formula & method & remark & reaction energy (each species adsorbed separately) [eV] \\
\hline
cyclo[CCHCH2CHCCHCH2CH]_ad + O_ad → cyclo[CCCH2CHCCHCH2CH]_ad + OH_ad on the (111) surface of Pt & rev-vdW-DF2 & not checked against measurements & 0.23 \\